Simulation summary

compound  symmetry  method  lowest optical phonon at the zone centre (negative if imaginary) [cm⁻¹]
Ba2 Ga1 Mg2  C2/c  SevenNet-0 (machine-learned potential)  45.16